Calculations on WFe₄Zn in F4̄3m with r2SCAN meta-GGA yield a mean Bader basin volume V_Bader of W of 17.0 Å^3, a mean Bader basin volume V_Bader of Fe of 11.4 Å^3 and a mean Bader basin volume V_Bader of Zn of 12.1 Å^3. Calculations on Tl₃HoSc₂Te₆ in C2/m with r2SCAN+rVV10 yield an E_form of -1.12 eV per atom. With HSE06 hybrid DFT, we obtain for K3Yb(SO4)3 in Cc a calculated band gap Eg of 4.37 eV. With r2SCAN meta-GGA, we obtain for Li₈InO₆ in R3̄ a magnetization M of 0.07 μB/atom.